{"formula": "Y3In2", "sg": "P4/mbm", "xc": "derived from the RPA on formation and cohesion (on r2SCAN's orbitals)", "energy of formation of the compound per atom of indium at the RPA level [eV]": -1.11}